Within r²SCAN+rVV10, ZrMnSi (No. 62) is found to have a net magnetic moment of 0.00 μB per atom. Within r²SCAN, Co3Ga2Ge (No. 65) is found to have a shear modulus of 79 GPa and a Young's modulus of 208 GPa. Ag3Hg (No. 194) was studied in r²SCAN, where its phonon-limited resistivity at 300 K along the best direction in r2SCAN equals 4.53 μΩ cm. Sc2In (P63/mmc) was studied in r²SCAN, where its bulk modulus equals 71 GPa.